Computed values

When Gd3Pd3CdSn2 (Amm2) is calculated with PBEsol (remark: doubtful), the formation energy referenced to the P$\bar{6}$2m phases of GdPdSn and GdPdCd is 9.508 meV per atom.